r²SCAN predicts that an O atom (bonded to 2 In and 1 Ga; 3.26 Å from the defect) at an O vacancy holding one H (charge +1; as H on metal; the missing O was bonded to 2 In and 2 Zn; nearest metals Zn at 1.7 Å, Zn at 2.0 Å, In at 2.1 Å, In at 3.0 Å and In at 3.5 Å) in melt-quenched amorphous InGaZnO4 (quench rate 270 K/ps) (remark: not checked against measurements; a learned potential made the glass; without the cell's charged background, about 0.2 eV higher per unit of positive charge; with the core hole its sign may differ) has an initial-state oxygen 1s core-electron binding energy minus its mean value in the film without defects of -0.63 eV and an initial-state chemical shift of the O 1s XPS binding energy from the same atom's defect-free value of 0.17 eV.